DFT results

CoPtNi2Si4 (I4mm) was studied in PET-OMat-S (machine-learned potential), where its elastic stiffness c44 equals 37.06 GPa, its Hill-averaged Poisson ratio equals 0.350, its longitudinal sound speed in the polycrystalline material equals 5.236 km s⁻¹, its aggregate shear-wave velocity VS equals 2.517 km s⁻¹ and its Debye temperature ΘD from the average sound velocity equals 364.3 K.